First-principles data

bismuth scandium oxide in R3c, #161 was studied in r2SCAN meta-GGA, where its theoretical density equals 7.27 g/cm³, its energy above the convex hull of competing phases equals 27 meV per atom and its atomisation energy per atom equals 5.51 eV per atom.

WO3 in I4mm was studied in r²SCAN+rVV10, where its theoretical density equals 6.07 g/cm³, its energy above the convex hull of competing phases equals 162 meV per atom and its atomisation energy per atom equals 6.41 eV per atom. Measurements on WO3 (P21/c) find a cohesive energy of 2439.8 kJ/mol (atomisation enthalpy at 298 K). Measurements on WO3 (monoclinic, P21/c) find a density of 7.2 g/cm³.

Ca6SiN2Se in Cmmm, #65 was studied in r2SCAN meta-GGA, where its theoretical density equals 2.88 g/cm³, its energy above the convex hull of competing phases equals -17 meV per atom and its atomisation energy per atom equals 4.09 eV per atom.

Ir2GeSi in Pmn2_1, #31 was studied in DFT (PBEsol), where its theoretical density equals 13.67 g/cm³ and its N(E_F) equals 0.53 per eV per atom.

Tl2MgSi3Se8 in C2/c, #15 was studied in r²SCAN+rVV10, where its theoretical density equals 5.01 g/cm³, its energy above the convex hull of competing phases equals 21 meV per atom and its atomisation energy per atom equals 3.70 eV per atom.

SrNH in Pnma was studied in r²SCAN+rVV10, where its theoretical density equals 4.17 g/cm³, its energy above the convex hull of competing phases equals -130 meV per atom and its atomisation energy per atom equals 3.90 eV per atom.

NH4LiCl2 in Pna2_1, #33 was studied in DFT (PBEsol), where its theoretical density equals 1.31 g/cm³.

Within r2SCAN meta-GGA, ScZrCuZn in P4mm, #99 is found to have a theoretical density of 6.18 g/cm³, an energy above the convex hull of competing phases of 34 meV per atom, an atomisation energy per atom of 4.03 eV per atom and a N(E_F) of 0.63 per eV per atom.

Within DFT (PBEsol), Pt3PbP in P4mm, #99 is found to have a theoretical density of 15.29 g/cm³ and a N(E_F) of 0.61 per eV per atom.

KNi3Pb5 in P6/mmm, #191 was studied in r2SCAN meta-GGA, where its theoretical density equals 8.95 g/cm³, its energy above the convex hull of competing phases equals 72 meV per atom, its atomisation energy per atom equals 3.24 eV per atom and its N(E_F) equals 0.60 per eV per atom.

Within r2SCAN meta-GGA, magnesium orthotellurate in R3, #146 is found to have a theoretical density of 4.65 g/cm³, an energy above the convex hull of competing phases of 10 meV per atom and an atomisation energy per atom of 4.77 eV per atom. As measured, Mg3TeO6 (rhombohedral Mg3TeO6 type, R-3) has a density of 4.47 g/cm³ (X-ray density).

CsRbS in P4/nmm, #129 was studied in DFT (PBEsol), where its theoretical density equals 3.75 g/cm³.